formula; symmetry; theory; nearest neighbours (Mg–Cu) [Å]; nearest neighbours (Mg–In) [Å]
InCu2Mg8; C2/m; DFT (r2SCAN); 2.58; 3.00